PrH2I (space group R-3m) / HSE (remark: 4f levels left out) / calculated electronic band gap: 2.41 eV
NaLiSiAs2 (space group C2/m) / HSE / calculated electronic band gap: 0.60 eV
BaRuGe3 (space group I4mm) / r²SCAN / calculated electronic band gap: 0.00 eV
NaEu3Ti4O12 (space group Pm) / HSE / calculated electronic band gap: 0.00 eV
MgCrP2O7 (space group P-1) / r2SCAN+U / calculated electronic band gap: 2.81 eV
AgInTe2 (space group P-4m2) / HSE / calculated electronic band gap: 0.69 eV; vs measured: AgInTe2 (I-42d): band gap = 1.0 eV (bulk)
Cu2SnGeAs4 (space group I-4) / r²SCAN / calculated electronic band gap: 0.00 eV
La2MnNi2 (space group Immm) / r²SCAN / calculated electronic band gap: 0.00 eV
ScZrTe3 (space group C2/m) / HSE / calculated electronic band gap: 0.00 eV
KGdP4O12 (space group C2/c) / HSE / calculated electronic band gap: 7.44 eV
KBiBeF6 (space group P21/m) / HSE / calculated electronic band gap: 6.93 eV
CeYBiO2 (space group I4mm) / r²SCAN / calculated electronic band gap: 0.00 eV
Cs2ThBr6 (space group P-3m1) / HSE / calculated electronic band gap: 5.25 eV
Ag2InBSe4 (space group I-4) / HSE / calculated electronic band gap: 1.51 eV
Mg2Ga2Se3S2 (space group P-3m1) / HSE / calculated electronic band gap: 1.59 eV
Na6HgF12 (space group R-3) / HSE / calculated electronic band gap: 0.00 eV
Sr4NiSb3O12 (space group Im-3m) / r2SCAN+U / calculated electronic band gap: 0.00 eV
Fr3(B12H12)I (space group R-3m) / r²SCAN / calculated electronic band gap: 4.75 eV
Mg2SnS4 (space group P4122) / r²SCAN / calculated electronic band gap: 1.91 eV; vs measured: Mg2SnS4 (orthorhombic, Pnma): band gap = 2.05 eV (approximate)
RbK2TaTe4 (space group I-42m) / HSE / calculated electronic band gap: 1.86 eV
CdMnIn4Se8 (space group P-4) / HSE / calculated electronic band gap: 1.96 eV
AgS2O6Cl2 (space group P-1) / HSE / calculated electronic band gap: 2.12 eV
Na2Li2ZrO4 (space group C2/m) / HSE / calculated electronic band gap: 5.05 eV
NpAm6O12 (space group R-3) / HSE / calculated electronic band gap: 1.33 eV